First-principles data

rhombohedral LaNiO3, O 1s core level, reference: IrO2, in space group 136 | r2SCAN meta-GGA | core-electron binding energy (CEBE) measured from the Fermi level: 528.15 eV | shift in binding energy: -1.85 eV | initial-state BE shift: -2.08 eV | final-state contribution to the core-level shift: 0.23 eV
BaAg2Sn in R-3m, Ag 3d5/2 core level | HSE06 hybrid DFT | core-electron binding energy (CEBE) measured from the Fermi level: 366.83 eV
cubic perovskite SrNbO3, Sr 3d core level, reference: strontium, in space group 225 | r2SCAN meta-GGA | core-electron binding energy (CEBE) measured from the Fermi level: 135.17 eV | shift in binding energy: 0.97 eV | initial-state BE shift: 0.06 eV | final-state contribution to the core-level shift: 0.91 eV
Y3Al in Pm-3m, Al 2p3/2 core level | HSE06 hybrid DFT | core-electron binding energy (CEBE) measured from the Fermi level: 72.13 eV
Sr4Nb3VO12 in Im-3m, V 2p core level, reference: vanadium, in space group 229 | r2SCAN meta-GGA | core-electron binding energy (CEBE) measured from the Fermi level: 512.86 eV | shift in binding energy: 0.76 eV | initial-state BE shift: 0.25 eV | final-state contribution to the core-level shift: 0.52 eV
Pt5Al3 in Pbam, Al 2p core level, reference: aluminium, in space group 225 | r2SCAN meta-GGA | core-electron binding energy (CEBE) measured from the Fermi level: 73.39 eV | shift in binding energy: 0.69 eV | initial-state BE shift: 0.20 eV | final-state contribution to the core-level shift: 0.49 eV
TiNbN2 in P4/mmm, N 1s core level, reference: TiN, in space group 225 | r2SCAN meta-GGA | core-electron binding energy (CEBE) measured from the Fermi level: 397.55 eV | shift in binding energy: 0.38 eV | initial-state BE shift: 0.46 eV | final-state contribution to the core-level shift: -0.08 eV
B2 rhodium aluminide in Pm-3m, Rh 3d5/2 core level | HSE06 hybrid DFT | core-electron binding energy (CEBE) measured from the Fermi level: 305.96 eV
Y2Mo3Si4 in P21/c, Y 3d5/2 core level | HSE06 hybrid DFT | core-electron binding energy (CEBE) measured from the Fermi level: 154.45 eV
VSb2 in I4/mcm, V 2p core level, reference: vanadium, in space group 229 | r2SCAN meta-GGA | core-electron binding energy (CEBE) measured from the Fermi level: 512.96 eV | shift in binding energy: 0.86 eV | initial-state BE shift: 0.44 eV | final-state contribution to the core-level shift: 0.41 eV
A15 Mo3Pt in Pm-3n, Pt 4f core level, reference: platinum, in space group 225 | r2SCAN meta-GGA | core-electron binding energy (CEBE) measured from the Fermi level: 72.08 eV | shift in binding energy: 1.01 eV | initial-state BE shift: 0.66 eV | final-state contribution to the core-level shift: 0.35 eV
ScMn2C2 in Fddd, Sc 2p core level, reference: scandium, in space group 194 | r2SCAN meta-GGA | core-electron binding energy (CEBE) measured from the Fermi level: 398.65 eV | shift in binding energy: 0.35 eV | initial-state BE shift: 0.06 eV | final-state contribution to the core-level shift: 0.29 eV
NiPdSi2 in P21/m, Pd 3d5/2 core level | HSE06 hybrid DFT | core-electron binding energy (CEBE) measured from the Fermi level: 335.51 eV
Ta2Se in P4/nmm, Ta 4f core level, reference: tantalum, in space group 229 | r2SCAN meta-GGA | core-electron binding energy (CEBE) measured from the Fermi level: 22.66 eV | shift in binding energy: 1.06 eV | initial-state BE shift: 1.04 eV | final-state contribution to the core-level shift: 0.01 eV
YAu2 in I4/mmm, Y 3d core level, reference: yttrium, in space group 194 | r2SCAN meta-GGA | core-electron binding energy (CEBE) measured from the Fermi level: 156.37 eV | shift in binding energy: 0.57 eV | initial-state BE shift: 0.13 eV | final-state contribution to the core-level shift: 0.44 eV
MnGaGe in P4/nmm, Ga 2p core level, reference: gallium, in space group 64 | r2SCAN meta-GGA | core-electron binding energy (CEBE) measured from the Fermi level: 1116.38 eV | shift in binding energy: -0.02 eV | initial-state BE shift: -0.07 eV | final-state contribution to the core-level shift: 0.04 eV
ε-nickel nitride, N 1s core level, reference: TiN, in space group 225 | r2SCAN meta-GGA | core-electron binding energy (CEBE) measured from the Fermi level: 398.36 eV | shift in binding energy: 1.19 eV | initial-state BE shift: 1.49 eV | final-state contribution to the core-level shift: -0.29 eV
kagome Fe3Sn2 in R-3m, Fe 2p core level, reference: LaFePO, in space group 129 | r2SCAN meta-GGA | core-electron binding energy (CEBE) measured from the Fermi level: 707.15 eV | shift in binding energy: 0.35 eV | initial-state BE shift: 0.28 eV | final-state contribution to the core-level shift: 0.07 eV
Cu2SnTe3 in Imm2, Te 3d core level, reference: NiTe2, in space group 164 | r2SCAN meta-GGA | core-electron binding energy (CEBE) measured from the Fermi level: 573.05 eV | shift in binding energy: 0.43 eV | initial-state BE shift: -0.09 eV | final-state contribution to the core-level shift: 0.52 eV
Ir3Si4 in Pnma, Ir 4f core level, reference: iridium, in space group 225 | r2SCAN meta-GGA | core-electron binding energy (CEBE) measured from the Fermi level: 60.91 eV | shift in binding energy: 0.11 eV | initial-state BE shift: -0.40 eV | final-state contribution to the core-level shift: 0.51 eV
ordered W0.5Mo0.5 in Fd-3m, W 4f core level, reference: tungsten, in space group 229 | r2SCAN meta-GGA | core-electron binding energy (CEBE) measured from the Fermi level: 31.26 eV | shift in binding energy: -0.14 eV | initial-state BE shift: -0.08 eV | final-state contribution to the core-level shift: -0.06 eV
D03 Ta3W in Fm-3m, W 4f core level, reference: tungsten, in space group 229 | r2SCAN meta-GGA | core-electron binding energy (CEBE) measured from the Fermi level: 30.40 eV | shift in binding energy: -1.00 eV | initial-state BE shift: -0.87 eV | final-state contribution to the core-level shift: -0.13 eV
zirconium digermanide (ZrGe2) in Cmcm, Ge 3d core level, reference: germanium, in space group 227 | r2SCAN meta-GGA | core-electron binding energy (CEBE) measured from the Fermi level: 29.08 eV | shift in binding energy: -0.28 eV | initial-state BE shift: 0.03 eV | final-state contribution to the core-level shift: -0.31 eV
orthorhombic MnCoGe, Ge 3d core level, reference: germanium, in space group 227 | r2SCAN meta-GGA | core-electron binding energy (CEBE) measured from the Fermi level: 28.49 eV | shift in binding energy: -0.87 eV | initial-state BE shift: -0.58 eV | final-state contribution to the core-level shift: -0.29 eV